We ran HSE06 on an Au dopant on a Hf site (Au$_{Hf}$) in HZO (HfZrO$_{4}$) (Pc) (ordered alloy, ground-state structure in each charge state) (remark: not checked against measurements) and found that its charge-state transition level (+/0) referenced to the VBM is 1.34 eV, its pressure coefficient of the (+1/0) charge transition level with respect to the valence band edge is -12 meV/GPa and its linear pressure coefficient of E$_{CBM}$ − ε(+1/0) is 23 meV/GPa.
We ran r²SCAN+rVV10 on one adsorbed Ir atom on an Rh(100) substrate (remark: the program warned about an electronic state; functionals disagree on its spin) and found that its shortest distance to an Rh atom at the most stable adsorption site is 2.49 angstrom, its perpendicular height over the clean surface's highest atom, in the most favorable site is 1.62 angstrom, its Bader charge at the most stable site is -0.15 e and its unsigned Hirshfeld spin moment of the adatom in its ground-state adsorption site is 1.17 μB.
When an isolated pair of neutral Na and S atoms (lowest electronic state found, relative to the separate atoms) is calculated with scalar-relativistic ωB97M-V (remark: not checked against measurements), the V(r = 1.5 Å) is 5.862 eV, the V(r = 1.6 Å) is 3.327 eV, the V(r = 1.8 Å) is 0.160 eV, the V(r = 2 Å) is -1.477 eV and the V(r = 2.2 Å) is -2.370 eV.
We ran HSE06 on the Ar interstitial (Ar$_{i}$) in zircon-type ZrSiO$_{4}$ (remark: the carriers may be the host's own; a lower state may be missing; the guest may have taken a host atom's site; the host's gap may be too narrow; this method missed its lab check) and found that its charge-state transition level (2+/0) referenced to the VBM is 1.72 eV and its charge-state transition level (2+/0) under the CBM is 4.73 eV.
We ran scalar-relativistic MP2 on an isolated system of one neutral iron atom and one neutral cobalt atom (lowest-lying state found, measured from the free-atom dissociation limit) (remark: not checked against measurements; less sure, as one determinant describes the pair poorly) and found that its V(r = 0.8 Å) is 177.7 eV, its V(r = 1.6 Å) is 1.789 eV and its V(r = 1.8 Å) is -1.158 eV.
When monoclinic (P21/c) Hf0.5Zr0.5O2 with Ti on 12.5% of the cation sites (clamped to the polar phase's (111) plane at 0% biaxial strain, in its own lowest orientation, one quasi-random Hf14Zr14Ti4O64 cell) is calculated with r²SCAN+rVV10 (remark: the monoclinic phase is strongly distorted), the average transverse effective charge Z*$_{T}$ of Ti is 5.36 e, the average transverse effective charge Z*$_{T}$ of Hf is 5.28 e, the average transverse effective charge Z*$_{T}$ of Zr is 5.38 e and the average transverse effective charge Z*$_{T}$ of O is -2.67 e.
When the OH⁺ + Sc(OH) + 2e⁻ fragmentation channel of gas-phase Sc(OH)$_{2}$ under electron impact is calculated with r²SCAN-D4//ωB97X-D3(BJ) (remark: not checked against measurements), the thermodynamic threshold (T = 0 K) is 18.21 eV.
When an inhibitor layer of aniline (bound by aniline + OH* → C6H6N* + H2O) on amorphous RuO$_{2}$ film on Ru(0001) bearing 3.8 OH/nm² (model of the native oxide on Ru) (supercell area of 1.57 nm²) is calculated with RPBE//r²SCAN+rVV10 (remark: r2SCAN+rVV10 missed its lab check on layers' densities and losses; its electronic state is in doubt; one patch of a glass that a learned potential made; sensitive to the site), the reaction energy per molecule for raising the grafting density from 0 to 0.6 nm⁻² is -0.23 eV, the reaction energy per molecule for raising the grafting density from 0.6 to 1.3 nm⁻² is 0.30 eV, the reaction energy per molecule for raising the grafting density from 1.3 to 1.9 nm⁻² is 0.11 eV, the reaction energy per molecule for raising the grafting density from 1.9 to 2.5 nm⁻² is 0.09 eV, the reaction energy per molecule for raising the grafting density from 2.5 to 3.2 nm⁻² is 0.50 eV and the reaction energy per molecule for raising the grafting density from 3.2 to 3.8 nm⁻² is 0.88 eV.
We ran B2GP-PLYP-D3(BJ)//ωB97X-D3(BJ) on dissociative electron capture by PdO yielding Pd⁻ + O in the gas phase (remark: not checked against measurements) and found that its thermodynamic threshold (T = 0 K) is 1.60 eV.
When the etch step CH3F(g) → CH3 (on 1 N) + F (on 1 Si) (CH3F breaking its C-F bond) on pristine (0001) facet of β-phase Si$_{3}$N$_{4}$ (in-plane cell area of 1.50 nm²) is calculated with transition-state theory on rev-vdW-DF2//r²SCAN+rVV10 (remark: not checked against measurements; a lower path may exist; the surface is metastable, as it has a lower form), the log10(r/s⁻¹) for barrier crossing per vacant site from the gas at 1 Torr and 600 °C is 4.4, the decadic logarithm of the barrier-crossing rate constant in s⁻¹ from the adsorbed state at 25 °C is 3.4, the decadic logarithm of the barrier-crossing rate constant in s⁻¹ from the adsorbed state at 250 °C is 7.3 and the decadic logarithm of the barrier-crossing rate constant in s⁻¹ from the adsorbed state at 600 °C is 9.5.
When interstitial As in α-quartz GeO2 (P3121) is calculated with HSE06 (remark: a lower state may be missing; a charge may not be stable; an unsure finite-size correction; the carriers may be the host's own; the host's gap may be too narrow; this method missed its lab check), the charge-state transition level (5+/3+) referenced to the VBM is 0.29 eV and the charge-state transition level (5+/3+) under the CBM is 5.57 eV.
When the reactant complex of the gas-phase reaction Al(CH3CH(CH3)O)(CH3)2 + Si(NH2)4 → Al(NHSi(NH2)3)(CH3CH(CH3)O)(CH3) + CH4 (singlet; second reactant: a molecular model of an amino group; surface modeled: silicon nitride) is calculated with ωB97X-D3(BJ), the entropy difference ΔS vs. free reactants (298 K, 1 bar) is -203.0 J/(mol K) and the Σq_Hirshfeld (atoms of reactant 1) is -0.26 e.